Computed values

Formula & System & Theory & Remark & Result \\
\hline
amorphous HfO2 with a surface OH density of 6.7 nm⁻² & Cl atom (bonded to W; accepting an H bond from O; one of 5 alike) of intact adsorbed WCl6, adsorption density 0.84 nm⁻² & r2SCAN on r2SCAN+rVV10 geometries & one small patch, and a learned potential made the glass; at best metastable, as a reacted form is lower; a bond of the surface opens & Bader charge on Cl in the ground state -0.56 e; Bader charge on Cl in the core-hole state, including the charge of the hole 0.05 e; adsorbate Bader electron gain in the core-hole state (overstates charge transfer) 0.18; initial-state Cl 2p3/2 CLS range over like atoms (max − min) 0.31 eV \\
clean GaN(10-10) slab & Cl atom (in Cl2HSi; bonded to Si, and to Ga of the surface) of reacted SiHCl3 (split into Cl2HSi (on Ga and N) and Cl (on Ga)), adsorption density 1.01 nm⁻² & r2SCAN on r2SCAN+rVV10 geometries & other products may be lower & Bader charge on Cl in the ground state -0.71 e; Bader charge on Cl in the core-hole state, including the charge of the hole -0.01 e; adsorbate Bader electron gain in the core-hole state (overstates charge transfer) 0.22 \\